| formula | space group | system | theory | remark | computed band gap [eV] | lab value |
|---|---|---|---|---|---|---|
| In<sub>5</sub>N<sub>2</sub>PSb<sub>2</sub> | Imm2 | - | DFT (r2SCAN) | - | 0.00 | - |
| Co<sub>2</sub>AlGe<sub>2</sub> (cobalt aluminum germanide) | P-3m1 | - | hybrid DFT (HSE06) | - | 0.00 | - |
| Mg<sub>4</sub>CuZn intermetallic | I422 | - | HSE12 | - | 0.00 | - |
| HfSeTe | P3m1 | - | r²SCAN+D3(BJ) | doubtful: the gap is so narrow that the bands may be crossed or inverted | 0.06 | - |
| YbIn<sub>2</sub>Sb<sub>2</sub> (ytterbium indium antimonide) | P-3m1 | - | DFT-PBEsol | - | 0.00 | - |
| fluorite-type Sn<sub>2</sub>Pt | - | under biaxial strain of +2% in the (111) plane | hybrid DFT (HSE06) | - | 0.00 | - |
| MgCdZn2Te4 | I-42m | - | DD-RSH-CAM | - | 2.46 | - |
| SnCd<sub>4</sub>Se<sub>5</sub> (tin cadmium selenide) | I-4 | (001) biaxial strain, ε<sub>∥</sub> = +3%, ε<sub>⊥</sub> = 0 | B3LYP | - | 2.15 | - |
| MnPtS4 | P-1 | - | DFT (LDA) | - | 0.00 | - |
| H<sub>2</sub>InBr<sub>5</sub> | P1 | - | HSE06+D3(BJ) | - | 4.05 | - |
| Al<sub>3</sub>NO<sub>3</sub> | R-3m | - | optB86b-vdW | - | 4.33 | - |
| ZnHfN<sub>2</sub> (zinc hafnium nitride) | P3m1 | ε_[0001] = +3%, uniaxial | evGW0@r²SCAN | - | 3.15 | - |
| Ba<sub>2</sub>SeS<sub>2</sub> | C2/m | - | rMGGAC | - | 2.20 | - |
| Mg3N2 | R-3c | at 16 GPa | DD-RSH-CAM | - | 3.32 | Mg3N2 (anti-bixbyite, Ia-3) at ambient pressure: band gap = 2.8 eV |
| CaMgRh2Ge2 | P-3m1 | - | DFT (LDA) | - | 0.00 | - |
| strontium hexafluorogermanate | Fm-3m | (111) biaxial strain, ε<sub>∥</sub> = +2.4%, ε<sub>⊥</sub> = 0 | hybrid DFT (HSE06) | - | 8.44 | - |
| ordered Cd<sub>0.6</sub>Hg<sub>0.4</sub>S<sub>0.8</sub>Te<sub>0.2</sub> | Imm2 | under 4 GPa | r²SCAN50 | - | 3.15 | - |
| Fe<sub>3</sub>CoNi<sub>2</sub> intermetallic | P4/mmm | - | DFT (LDA) | - | 0.00 | - |
| ordered Hg<sub>0.25</sub>Zn<sub>0.75</sub>S<sub>0.75</sub>Se<sub>0.25</sub> | R3m | - | mBJ | - | 2.24 | - |
| TiSnPtS<sub>6</sub> (titanium tin platinum sulfide) | P3m1 | - | HSE06+D3(BJ) | - | 0.78 | - |
| HgB<sub>2</sub>C<sub>8</sub>N<sub>8</sub> | P-3m1 | under biaxial strain of +3% in the (0001) plane | PBEsol0 | - | 7.26 | - |
| CsKPdI2Cl2 | P2/m | - | hybrid DFT (HSE06) | - | 2.15 | - |
| gamma′-gallium monoselenide | - | under 2 GPa | r²SCAN0 | - | 2.51 | GaSe (layered) at ambient pressure: band gap = 2.05 eV (300 K, direct) |
| Ba4Te3Se | Pm-3m | - | evGW@r²SCAN | - | 3.17 | - |
| ordered Si<sub>0.5</sub>Ge<sub>0.5</sub> | P3m1 | under 6 GPa | B3LYP | - | 1.64 | Si0.5Ge0.5 (alloy, amorphous): optical gap = 1.45 eV (film, hydrogenated a-Si,Ge:H, about 50 at.% Ge, glow discharge, Tauc plot) |
| NiIn<sub>4</sub>Cu<sub>2</sub> intermetallic | I4/mmm | - | DFT (r2SCAN) | - | 0.00 | - |
| K2PtS2 | Cmc21 | - | GW (G₀W₀@HSE06) | - | 3.17 | - |
| SrLa<sub>2</sub>Hg<sub>3</sub> intermetallic | P4/mmm | - | HSEsol | - | 0.00 | - |
| beryllium monoxide | P4<sub>2</sub>/mnm | - | sX-LDA | - | 8.88 | BeO (wurtzite, P63mc): band gap = 10.5 eV (approximate value) |
| Nb<sub>2</sub>Ga<sub>5</sub>Pd intermetallic | C222 | - | r²SCAN+SOC | - | 0.00 | - |
| orthorhombic Ba2Ac2O4IBr | #38 | - | DFT (LDA) | - | 2.86 | - |
| Pd<sub>9</sub>InSb<sub>2</sub> (palladium indium antimonide) | P-3m1 | - | hybrid DFT (HSE06) | - | 0.00 | - |